First-principles data

- Ca3 O7 Sn2 [Cmc2$_1$], N dopant on an O site (NO) (next to 2 Ca and 2 Sn), substituted fraction x = 1/14: DFT (LDA) (remark: doubtful: it includes the strain energy of another functional's geometry) substitution energy 5.41 eV
- Ag2 Ba1 In4 Pd1 [R$\bar{3}$m], Fe dopant on a Pd site (FePd), substituted fraction x = 1/4: PET-OMat-S (machine-learned potential) substitution energy 1.99 eV
- Bi4Ta2O11 [P-1], Zr substituting for Ta (site 1 of 2), 1 in 4: hybrid DFT (HSE06) substitution energy 0.85 eV
- Cu1 Mo4 Nb1 Pt2 [P$\bar{4}$m2], Ag dopant on a Cu site (AgCu), substituted fraction x = 1/4: DFT (r2SCAN) substitution energy 0.88 eV
- In5 Mg1 Zr2 [Pbam], Cd dopant on an In site (CdIn) (site 2 of 3), substituted fraction x = 1/20: hybrid DFT (HSE06) (remark: doubtful: it includes the strain energy of another functional's geometry) substitution energy -0.21 eV
- Cr1 H6 Na3 [R$\bar{3}$], Zn dopant on a Cr site (ZnCr), substituted fraction x = 1/7: DFT-PBEsol substitution energy 2.06 eV
- Ge2 Nb1 Si4 W2 [Fmm2], Mn dopant on a Nb site (MnNb), substituted fraction x = 1/4: DFT (r2SCAN) substitution energy 1.55 eV
- rock-salt ZrC, Mo dopant on a Zr site (MoZr), substituted fraction x = 1/16: DFT (r2SCAN) substitution energy 2.18 eV